Calculated properties

Q: What does HSE06 hybrid DFT give for silicon replacing hafnium neighboring silicon replacing hafnium in monoclinic hafnium(IV) oxide [P2₁/c] (M_tot = 0 μ_B at q = 0, M_tot = 1 μ_B at q = -1) (remark: one charge is never the lowest (negative U); the host also self-traps holes; such energies were too low in their lab check)?
A: The vertical emission energy for radiative capture of a hole by the defect in charge state -1 is 2.41 eV.

Q: What does r2SCAN on HSE06 geometries give for tantalum replacing silicon in zinc-blende SiGe (an ordered alloy, charge 0, spin 1/2, about D2d symmetry, nucleus: Ta with 4 Ge at 2.53 Å, part of the defect and with the most spin)?
A: The atomic spin population (Voronoi partitioning) is 0.757 electrons.

Q: What does ωB97M-V//ωB97X-D3(BJ) give for the reactant complex of the gas-phase abstraction Ru(cymene)(tmm) + F → Ru(cyclo[C(CH(CH3)2)CHCHC(CH2)CHCH])(tmm) + HF (doublet; cymene: p-cymene, tmm: trimethylenemethane) (remark: not checked against measurements)?
A: The H_rel (298 K, separated reactants as zero) is -220.0 kJ mol⁻¹.

Q: What does r2SCAN+rVV10 give for the band of the bend of CH bonded to two C and Ru (mixed with the Si-O stretch of OH bonded to Ru and Si; the 5th highest in wavenumber of 5 such; 6 modes per cell) at the reacting site after the step O-H* + RuCp2 → O-Ru(C5H5)* + CpH on alpha-cristobalite SiO₂ (101) surface carrying 4.9 × 10¹⁴ single silanols/cm² (1.6 nm² surface cell) (remark: the product may have lower forms)?
A: The contribution of the assigned motion to the band is 72 %.

Q: What does HSE06 on r2SCAN geometries give for an O atom (bonded to 2 In and 1 Ga; to 3 In and 1 Ga without the defect; 3.60 Å from the defect) at interstitial H (charge -1; as a hydroxyl; nearest metals In at 2.5 Å, Ga at 2.6 Å, In at 2.6 Å, In at 2.7 Å and In at 3.3 Å) in non-crystalline In-Ga oxide of metal composition In:Ga = 2:1 (remark: such values missed their lab check; a learned potential made the glass; metals trap two of the electrons, and in HSE06 such forms are almost never as stable as charge +1)?
A: The C_Q(¹⁷O) is 4.52 MHz.

Q: What does rev-vdW-DF2 give for the reaction RuCp2(g) + 5/2 AlH(CH3)2(g) → RuAl(s) + 3/2 Al(CH3)3(g) + 7/2 CH3CCH(g) (remark: this method missed its lab check, putting depositions too far uphill)?
A: The ΔE_elec of reaction is 2.26 eV, the thermodynamic driving force as ΔG of reaction at 200 °C, each gas at 1 bar is 0.86 eV, the thermodynamic driving force as ΔG of reaction at 300 °C, each gas at 1 bar is 0.56 eV and the thermodynamic driving force as ΔG of reaction at 400 °C, each gas at 1 bar is 0.25 eV.

Q: What does harmonic transition-state theory on r2SCAN+rVV10//rev-vdW-DF2 give for the bond-breaking step that turns adsorbed SiF₃CH₃ into adsorbed SiF₂CH₃ plus fluorine adatom on Co/Si-terminated CoSi₂(110) (remark: the same calculation in rev-vdW-DF2 missed its lab check on barriers)?
A: The log10 k_f(200 °C) in s⁻¹ is 1.7, the log10 k_f(300 °C) in s⁻¹ is 3.5, the log10 k_f(400 °C) in s⁻¹ is 4.7, the log10 of the reverse rate coefficient in s⁻¹ per surface site at 300 °C, for unit coverages of the reacting species is 1.9 and the log10 of the reactive sticking coefficient at 300 °C is -9.0.

Task: estimate the HISS result for extra O atom at an interstitial site near the amorphous HfO₂/amorphous Al₂O₃ interface (5.8 Å deep in amorphous HfO₂ measured from interface 1, +2 state with 3 Hf and 1 O neighbours, -2 state with 4 Hf neighbours, E_F = E_VBM of a-HfO₂, relative to free O₂ molecules) (remark: one site in one model; includes a wider rearrangement of the stack; the defect moves or rebonds away from this site; not converged with the cell's size; its depth differs with its charge; not checked against measurements).
Answer: E_form(q = -1) 3.03 eV and E_form(q = -2) 4.43 eV

Q: What does r2SCAN+rVV10 give for the band of the antisymmetric deformation of CH3 bonded to Si (mixed with the umbrella of CH3 bonded to N; 7 modes per cell) at the reacting site before the step SiMe3* → SiMe2* + Me* (earlier: SiMe3(NMe2) dissociates at its bond to NMe2) on bare Al(111) surface (1.1 nm² surface cell) (remark: such values missed their lab check in r2SCAN+rVV10)?
A: The intensity-weighted centroid of the harmonic frequencies is 1441 1/cm and the harmonic wavenumber after deuteration (H → D) is 1053 1/cm.

Q: What does r2SCAN+rVV10 give for a single Bi atom adsorbed on Fe(100) (remark: this method missed its lab check on barriers)?
A: The lowest hopping diffusion barrier is 1.008 eV and the barrier for replacement of a surface-layer atom by the adatom (exchange process) is 1.461 eV.

Q: What does RPBE//r2SCAN+rVV10 give for the reaction N-Si(SiCl3)(NH2)2* + NH3 → N-Si(NH2)3* + SiHCl3 (co-reactant's ligand exchange; following N-H* + Si2Cl6 → N-Si(SiCl3)Cl2* + HCl and then N-Si(SiCl3)Cl2* + NH3 → N-Si(SiCl3)Cl(NH2)* + HCl and then N-Si(SiCl3)Cl(NH2)* + NH3 → N-Si(SiCl3)(NH2)2* + HCl; the grafted Si is bonded to one NH of the surface; SiCl3 = trichlorosilyl) on β-Si₃N₄(0001) with NH₂ at 6.0 × 10¹⁴ cm⁻² and NH at 6.0 × 10¹⁴ cm⁻² (cell area 1.50 nm²) (remark: not checked against measurements)?
A: The reactant E_ad (negative for exothermic adsorption) is -0.07 eV, the E(separated products) − E(separated reactants) is -0.51 eV, the reaction energy from isolated reactants to adsorbed products (before desorption) is -0.11 eV and the ΔE_des (gaseous product) is -0.40 eV.

Task: estimate the optB88-vdW//rev-vdW-DF2 result for the reaction CH3CH(CH3)NC(CH2)NCH(CH3)CH3* → CH3CH(CH3)NC(CH2)NC(CH3)CH3* + H* on Al/Cu-terminated η2-CuAl(001) (axes b < c < a) (remark: the same calculation in rev-vdW-DF2 missed its lab check).
Answer: forward barrier E_a,fwd, referenced to the adsorbed reactant 1.24 eV

Q: What does HSE06 ΔSCF on r2SCAN geometries give for Cd on Ti's site in tetragonal SrTiO3 [I4/mcm] (charge -2, atom: O with 1 Ti at 1.81 Å, 1 Cd at 2.16 Å and 4 Sr at 2.51 to 3.11 Å, 2.2 Å from the defect) (remark: such values missed their lab check)?
A: The O 1s XPS chemical shift vs. the equivalent site in the defect-free crystal is -0.20 eV and the O 1s core-level binding energy shift relative to the average over O sites in the perfect crystal is -0.20 eV.

Task: estimate the r2SCAN+rVV10 on rev-vdW-DF2 geometries result for an ordered monolayer of the sulfonic acid C6H6O3S (R-SO3H → RSO3* + H*, R = phenyl, H* on a surface anion) on pristine RuO₂(110) (grafting density 3.4 molecules/nm², 2 per simulation cell) (remark: not checked against measurements; r2SCAN+rVV10's magnetism here may be an artefact).
Answer: φ (uncoated substrate) 5.61 eV

Q: What does r2SCAN meta-GGA give for an O atom (bonded to 3 Ga; 3.78 Å from the defect) at interstitial H (charge +1; as a hydroxyl; nearest metals Ga at 2.3 Å, Ga at 2.6 Å, Ga at 2.7 Å, Ga at 2.7 Å and Ga at 2.9 Å) in a-Ga₂O₃ (remark: such values missed their lab check; a learned potential made the glass)?
A: The C_Q(¹⁷O) is 3.42 MHz and the electric-field-gradient (EFG) asymmetry η is 0.76.

Task: estimate the rev-vdW-DF2 result for RuCl₂(CO)₃* → RuCl₂(CO)₂* + CO* on Ru(0001) precovered with 13.8 Al atoms/nm² (supercell area of 1.02 nm²) (remark: this method missed its lab check on clean surfaces' barriers; an adsorbed state may be short-lived; it may split as it lands; the surface itself rearranges; only an estimate, as no saddle converged).
Answer: forward barrier E_a,fwd, referenced to the adsorbed reactant 1.23 eV